DFT results

| formula | space group | system | theory | bulk modulus B [GPa] |
|---|---|---|---|---|
| NbAg2LiS4 | #111 | - | DFT (PBEsol) | 21 |
| magnesium metastannate (MgSnO3) | #155 | - | r2SCAN meta-GGA | 169 |
| aluminum niobate (AlNbO4) | #119 | started as I-4m2 | MACE-MPA-0 (machine-learned potential) | 161 |
| SiGe | Pmma | - | DFT (PBEsol) | 81 |
| NbBiCa2O6 | #148 | - | MACE-MPA-0 (machine-learned potential) | 121 |
| GaInZnTe4 | #82 | - | PET-OMAD-S (machine-learned potential) | 31 |
| Al2Mg2S3Te2 | #164 | - | MACE-MPA-0+D3(BJ) (machine-learned potential) | 40 |
| Nb5Ge | #65 | - | DFT (PBEsol) | 183 |
| half-Heusler IrNbGe | #216 | - | DFT-LDA | 217 |
| SrPbCu2O2Se2 | P3m1 | - | rVV10 | 60 |
| MoCu2 | C2/c | - | DFT (PBEsol) | 204 |
| GaTi3N | #127 | - | PET-OMat-S (machine-learned potential) | 156 |